Calculated properties

| compound | space group | functional | volume [Å³/atom] |
|---|---|---|---|
| ScInGaCrO6 | R3 | PET-OMat-S (machine-learned potential) | 11 |
| ordered Ba0.5Ca0.5As | P-6m2 | MACE-MPA-0 (machine-learned potential) | 32 |